We ran OFR2 on Mo3Rh4Ni (#35) and found that its density of states within about 0.2 eV of the Fermi level is 0.998 states/eV per atom.
When Fe2CoPt2Ni3 (Pmmm) (at 16 GPa) is calculated with AM05, the density of states within about 0.2 eV of the Fermi level is 0.729 states/eV per atom, the spin polarisation near the Fermi level is -39.19 % and the largest spin moment on one atom is 2.845 μB.
When BaBiF6 (#166) is calculated with optB88-vdW, the density of states within about 0.2 eV of the Fermi level is 0.418 states/eV per atom.
When LuPt2Al (#225) is calculated with DFT (LDA), the density of states within about 0.2 eV of the Fermi level is 0.430 states/eV per atom and the mean Fermi velocity is 8.174 10⁵ m/s.
We ran WC on Al2TaC2 (#71) (P = 1.5 GPa) and found that its density of states within about 0.2 eV of the Fermi level is 0.420 states/eV per atom.
When unstrained MnCo2Ge (L21, Fm-3m) is measured, the ordered moment is 3.6 μB (for Mn). When L21 MnCo2Ge ((111) in-plane biaxial strain of +1%) is calculated with DFT (PBEsol), the density of states within about 0.2 eV of the Fermi level is 0.326 states/eV per atom, the mean Fermi velocity is 4.963 10⁵ m/s, the spin polarisation near the Fermi level is 96.90 %, the largest spin moment on one atom is 2.996 μB, the energy relative to the unstrained cell is 3.220 meV/atom and the mean in-plane stress, positive in tension is 4.470 GPa.
When Cu3Sn2Sb (#123) is calculated with DFT (PBEsol) (remark: doubtful), the density of states within about 0.2 eV of the Fermi level is 0.402 states/eV per atom.
We ran AM05 on Ti3Co2Cu (#123) and found that its density of states within about 0.2 eV of the Fermi level is 1.218 states/eV per atom.
When Zr5Zn4Al (#123) is calculated with OFR2, the density of states within about 0.2 eV of the Fermi level is 0.646 states/eV per atom.
When NbO2 (niobium dioxide) (#141) (under biaxial strain of +3% in the (001) plane, other dimensions fixed) is calculated with LAK, the density of states within about 0.2 eV of the Fermi level is 0.312 states/eV per atom.
We ran MGGAC on Sn2C5Si (Pmm2) and found that its density of states within about 0.2 eV of the Fermi level is 0.226 states/eV per atom.
We ran r2SCAN+rVV10 on Y2Ni3SnGe4 (#115) and found that its density of states within about 0.2 eV of the Fermi level is 0.297 states/eV per atom.
When PdNiInSn (#99) (using the PdNiInBi cell parameters) is calculated with DFT (PBEsol), the density of states within about 0.2 eV of the Fermi level is 0.406 states/eV per atom and the mean Fermi velocity is 6.488 10⁵ m/s.
When Zr2Nb2CN (P3m1) is calculated with AM05+SOC, the density of states within about 0.2 eV of the Fermi level is 0.689 states/eV per atom.
When W6NiGa (Pm-3) is calculated with LAK, the density of states within about 0.2 eV of the Fermi level is 0.516 states/eV per atom.
When Ag5Al4 (#71) (under biaxial strain of +2.4% in the (010) plane, other dimensions fixed) is calculated with rMS-RPBEl, the density of states within about 0.2 eV of the Fermi level is 0.371 states/eV per atom.